Q: What does r2SCAN give for Ti4MoC4N (R-3m)?
A: The reflectance at 450 nm is 42 %, the reflectance at 550 nm is 37 %, the reflectance at 633 nm is 37 % and the reflectance at 650 nm is 37 %.

Q: What does r2SCAN give for ScZrCSe (P63mc)?
A: The reflectance at 450 nm is 39 %, the reflectance at 550 nm is 40 %, the reflectance at 633 nm is 38 % and the reflectance at 650 nm is 39 %.

Task: estimate the r2SCAN result for Zr3O (No. 167).
Answer: reflectance at 450 nm 50 %, reflectance at 550 nm 53 %, reflectance at 633 nm 54 % and reflectance at 650 nm 53 %

Q: What does r2SCAN give for Mg2Au2Al (No. 127)?
A: The reflectance at 450 nm is 82 %, the reflectance at 550 nm is 81 %, the reflectance at 633 nm is 85 % and the reflectance at 650 nm is 86 %.

Q: What does r2SCAN give for Ta3Cu3N (No. 227)?
A: The reflectance at 450 nm is 45 %, the reflectance at 550 nm is 53 %, the reflectance at 633 nm is 52 % and the reflectance at 650 nm is 53 %.

Q: What does r2SCAN give for Y3Mg2C (No. 65)?
A: The reflectance at 450 nm is 40 %, the reflectance at 550 nm is 49 %, the reflectance at 633 nm is 54 % and the reflectance at 650 nm is 55 %.

Q: What does r2SCAN give for Y2Fe5B4 (No. 69)?
A: The reflectance at 450 nm is 45 %, the reflectance at 550 nm is 46 %, the reflectance at 633 nm is 47 % and the reflectance at 650 nm is 48 %.

Task: estimate the r2SCAN result for Mg5Rh2Pt (No. 55).
Answer: reflectance at 450 nm 56 %, reflectance at 550 nm 54 %, reflectance at 633 nm 55 % and reflectance at 650 nm 55 %

Q: What does r2SCAN give for W3Ni2N (No. 213)?
A: The reflectance at 450 nm is 56 %, the reflectance at 550 nm is 59 %, the reflectance at 633 nm is 58 % and the reflectance at 650 nm is 58 %.

Task: estimate the r2SCAN result for MgHfPd2Bi2 (No. 122).
Answer: reflectance at 450 nm 48 %, reflectance at 550 nm 48 %, reflectance at 633 nm 47 % and reflectance at 650 nm 48 %

Task: estimate the r2SCAN result for Heusler ScNi2Sn (Fm-3m).
Answer: reflectance at 450 nm 39 %, reflectance at 550 nm 40 %, reflectance at 633 nm 57 % and reflectance at 650 nm 56 %

Task: estimate the r2SCAN result for Ba2Pd6SnB (R-3m).
Answer: reflectance at 450 nm 42 %, reflectance at 550 nm 53 %, reflectance at 633 nm 52 % and reflectance at 650 nm 50 %

Task: estimate the r2SCAN result for NiSnTe (No. 29).
Answer: reflectance at 450 nm 60 %, reflectance at 550 nm 60 %, reflectance at 633 nm 60 % and reflectance at 650 nm 60 %

Task: estimate the r2SCAN result for LaCo3Ni2 (No. 191).
Answer: reflectance at 450 nm 57 %, reflectance at 550 nm 56 %, reflectance at 633 nm 60 % and reflectance at 650 nm 60 %

Task: estimate the r2SCAN result for Ir2InB2 (No. 139).
Answer: reflectance at 450 nm 42 %, reflectance at 550 nm 44 %, reflectance at 633 nm 42 % and reflectance at 650 nm 42 %

Task: estimate the r2SCAN result for RhIr2 (No. 71).
Answer: reflectance at 450 nm 77 %, reflectance at 550 nm 77 %, reflectance at 633 nm 77 % and reflectance at 650 nm 77 %